r2SCAN run on tetragonal Ca5Ag2Ge (space group I4/mcm) finished: mean interband ε2 from 800 to 2500 nm = 34